DFT results

With r2SCAN+rVV10//rev-vdW-DF2, we obtain for the N-transfer step from adsorbed N2O to the Mo(110) surface, N2O* → NO* + N* (remark: the same calculation in rev-vdW-DF2 missed its lab check; it probably has a faster way to split; only an estimate, as no saddle converged; a reactant or product has no intact minimum) an apparent activation energy relative to the gas-phase reactant of -2.60 eV. With r2SCAN+rVV10//rev-vdW-DF2, we obtain for the reaction Ru(cymene)(tmm)* → Ru(cyclo[C(CH(CH3)2)CHCHC(CH2)CHCH])(tmm)* + H* on Ru(0001) precovered with 10.1 H per nm² (1.59 nm² cell, cymene: p-cymene, tmm: trimethylenemethane) (remark: the same calculation in rev-vdW-DF2 missed its lab check on clean surfaces' barriers; the search may have missed a lower arrangement of the layer; any barrier to entering the layer is left out) an apparent activation energy relative to the gas-phase reactant of -1.48 eV. With rev-vdW-DF2, we obtain for the reaction TiCpCl3* → Ti(cyclo[CCHCHCHCH])Cl3* + H* on Si-terminated C54-TiSi2(111) precovered with 8.8 Cl per nm² (slab area 1.36 × 10⁻¹⁴ cm² per cell) (remark: this method missed its lab check on clean surfaces' barriers; the barrier may be too high, as the path starts above the reactants' lowest state; the surface itself rearranges; counts from the reactant's rearranged layer; the top may be too high, as its layer is in a higher form than the reactant's; the search may have missed a lower arrangement of the layer; may include a further rebuilding of the surface) an apparent activation energy relative to the gas-phase reactant of 1.89 eV and a difference in gas-referenced transition-state energy between the covered and clean surfaces (covered − clean) of 1.53 eV. Calculations on O2 dissociation (O2* → 2 O*) on Ir(111) with 2.9 preadsorbed CH2CHCH2 per nm² (slab area 1.03 × 10⁻¹⁴ cm² per cell) with optB88-vdW//rev-vdW-DF2 (remark: the same calculation in rev-vdW-DF2 missed its lab check on clean surfaces' barriers; any barrier to entering the layer is left out) yield an apparent activation energy relative to the gas-phase reactant of -1.80 eV.